DFT results

| Crystal | Case | Method | Remark | Result |
|---|---|---|---|---|
| gaseous InCl3(PMe3) | - | PBE0-D3(BJ) | - | permanent electric dipole moment 8.65 D; E(HOMO) -8.02 eV; theoretical H-L gap 6.74 eV; zero-point energy (ZPE) 308.7 kJ/mol; standard absolute molar entropy, 298 K 504 J/(mol K); harmonic frequency of the strongest IR band 356 cm-1 |
| amorphous Al2O3 with 7.2 OH per nm² | surface O atom (bonded to 3 Al; 3.0 Å below the adsorbate-free surface's top heavy atom) beside intact adsorbed AlMe2Cl, coverage 0.90 per nm² | PBEsol ΔSCF on r²SCAN+rVV10 geometries | its lab check passed, but had no case like this; one small patch, and a learned potential made the glass; the surface is metastable, as it has a lower form; a bond of the surface opens | O 1s binding energy (referenced to the vacuum level of the adsorbate-free surface, calibrated to one measured line) 535.64 eV; O 1s core-level shift with respect to the substrate line -0.41 eV |
| clean m-ZrO2(-111) | surface O atom (bonded to 3 Zr, and to Hf of the adsorbate; 0.6 Å below the adsorbate-free surface's top heavy atom) beside the adsorbed product of the step Hf(NEtMe)4 → Hf(NEtMe)3* + NEtMe*, θ = 0.75 nm⁻² | r²SCAN ΔSCF on r²SCAN+rVV10 geometries | its lab check passed, but had no case like this; the product may have lower forms | O 1s binding energy (referenced to the vacuum level of the adsorbate-free surface, calibrated to one measured line) 535.56 eV; O 1s core-level shift with respect to the substrate line 0.41 eV; ΔBE_initial(O 1s) vs. substrate peak 0.37 eV; screening component of the substrate-referenced oxygen 1s binding-energy shift 0.04 eV |
| pair of neutral F and Si atoms in vacuum | lowest-energy state found, classical scattering from the repulsive branch, Si incident on F at rest, as a function of laboratory energy | scalar-relativistic r²SCAN | not checked against measurements | elastic stopping cross section at 248 eV 248 eV Å²; elastic stopping cross section at 743 eV 418 eV Å²; elastic stopping cross section at 2478 eV 570 eV Å²; elastic stopping cross section at 7435 eV 683 eV Å² |